Pb2Rb3Br5Cl2 (I4/mmm) by r²SCAN+rVV10 => conduction-band effective mass parallel to the ab plane 0.21 m_0, electron effective mass along the c axis 25 m_0
Ag2TeS (Cm) by r²SCAN+rVV10 => effective electron mass at 8° to the a* axis 0.065 m_0, electron effective mass in a direction tilted 8 degrees from the c axis 0.48 m_0, electron m* (∥ b) 0.66 m_0
Ti2Cu2La2Ba2O11 (P4/mmm) by r2SCAN => conduction-band effective mass parallel to the ab plane 0.67 m_0, electron effective mass along the c axis 42 m_0
TiAt2 (P-3m1) by r²SCAN+rVV10 => conduction-band effective mass parallel to the ab plane 2.2 m_0, electron effective mass along the c axis 6.5 m_0
HgRbCsCl4 (P21/m) by r²SCAN+rVV10 => electron m* (∥ b) 0.50 m_0, electron effective mass in a direction tilted 8 degrees from the c axis 0.65 m_0, effective electron mass at 8° to the a* axis 0.77 m_0
TaAcSr2N4 (Pmn21) by r2SCAN => electron effective mass along the c axis 0.45 m_0, electron effective mass along a 0.47 m_0, electron m* (∥ b) 0.59 m_0
GaAg9S6 (P1) by r2SCAN => electron effective mass along a direction 8° from [110] 0.11 m_0, electron effective mass along a direction 21° from [1−10] 0.13 m_0, electron effective mass in a direction tilted 13 degrees from the c axis 0.17 m_0
W2TlCs3S8 (P-3m1) by r²SCAN+rVV10 => conduction-band effective mass parallel to the ab plane 1.2 m_0, electron effective mass along the c axis 2.1 m_0
NbScO4 (C2/m) by r2SCAN => electron m* (∥ b) 0.66 m_0, me* at 29° from the ab-plane normal 1.2 m_0, conduction-band effective mass at 29° from the a axis 2.3 m_0
VMg2SbO6 (R3) by r2SCAN => conduction-band effective mass parallel to the ab plane 7.7 m_0, electron effective mass along the c axis 16 m_0
SnCuY3Se7 (P63) by r2SCAN => conduction-band effective mass parallel to the ab plane 0.96 m_0, electron effective mass along the c axis 0.29 m_0
CdRbGeAs2 (P-1) by r²SCAN+rVV10 => electron effective mass along a direction 16° from [01−1] 0.26 m_0, electron effective mass along a direction 11° from [101] 0.52 m_0, electron effective mass along a direction 18° from [1−10] 1.3 m_0
TlPF6 (R-3) by r2SCAN => conduction-band effective mass parallel to the ab plane 0.72 m_0, electron effective mass along the c axis 0.84 m_0
C16H13ClO2S (P-1) by r²SCAN+rVV10 => effective electron mass m*e (∥ [011]) 3.7 m_0, electron effective mass along a direction 16° from [110] 18 m_0, electron effective mass along a direction 14° from [1−11] 37 m_0
ScCa2NaCl8 (P2/m) by r²SCAN+rVV10 => electron effective mass along a direction 18° from [10−1] 9.8 m_0, electron effective mass along a direction 21° from [101] 12 m_0
C19H13BF2N2O2 (Cc) by r²SCAN+rVV10 => effective electron mass at 8° to the a* axis 2.6 m_0, electron m* (∥ b) 5.8 m_0, electron effective mass in a direction tilted 8 degrees from the c axis 21 m_0
Hg2Rb2CsBr7 (I4/mmm) by r²SCAN+rVV10 => conduction-band effective mass parallel to the ab plane 0.28 m_0, electron effective mass along the c axis 0.81 m_0
C24H40CoN2Si2 (P-1) by r²SCAN+rVV10 => electron effective mass along a direction 12° from [101] 31 m_0
BiErSr2O6 (P21/c) by r2SCAN => electron m* (∥ b) 0.60 m_0, me* at 12° from the ab-plane normal 0.62 m_0, conduction-band effective mass at 12° from the a axis 0.70 m_0
BiBr2Cl (C2/m) by r²SCAN+rVV10 => electron m* (∥ b) 0.50 m_0, conduction-band effective mass at 4° from the a axis 0.70 m_0, me* at 4° from the ab-plane normal 4.6 m_0
GaMnBr2F (P4/mmm) by r²SCAN+U => conduction-band effective mass parallel to the ab plane 0.34 m_0, electron effective mass along the c axis 0.26 m_0
ReSrO3 (C2/m) by r2SCAN => electron effective mass along a direction 27° from [101] 2.9 m_0, electron mass transverse to that direction 1.8 m_0
Zn4MgSe5 (P3m1) by r2SCAN => conduction-band effective mass parallel to the ab plane 0.15 m_0, electron effective mass along the c axis 0.16 m_0
MnRb2Se2 (Ibam) by r²SCAN+rVV10 => electron effective mass along a 0.34 m_0, electron effective mass along the c axis 0.36 m_0, electron m* (∥ b) 0.37 m_0